Calculated properties

| formula | space group | system | functional | remark | result |
|---|---|---|---|---|---|
| monoclinic ZrO₂ | P2₁/c | Hᵢ center | DFT-HSE06 | a lower state may be missing | most positive thermodynamically stable charge state 1 e; lowest stable defect charge state -1 e |
| H:Si₀.₅Ge₀.₅(100)-(2×1) with both atoms of every dimer singly H-terminated | - | C atom (in C2H5Zn; bonded to 2 H, C and Zn) of reacted ZnEt2 (split into C2H5Zn (on Ge) and C2H5 (on Si)), areal coverage of 0.82 per square nanometer | r²SCAN+rVV10 | one random arrangement of the alloy; other products may be lower | C–H bond length 1.10 Å; r(C-C) 1.53 Å; C–Zn bond length 1.94 Å; height z (z = 0 at the top heavy atom of the adsorbate-free surface) 4.2 Å |
| tetragonal (P42/nmc) ZrO2 with In on 6.25% of the cation sites and compensating vacancies on 1.56% of the O sites | - | clamped to the polar phase's (111) plane at 0% biaxial strain, in its own lowest orientation, one quasi-random Zr30In2O63 cell | DFT-PBEsol | not checked against measurements | mean high-frequency relative permittivity 5.53 |
| CoSi₂ | Fm3̄m | Co-rich by 0.2 at.% | PBEsol + transition-state theory with r²SCAN vibrations | the same calculation in r2SCAN missed its lab check on diffusion in compounds; a lower path may exist | diffusion activation energy Q at 300 °C for net transport of entire formula units (not tracer diffusion) 3.95 eV |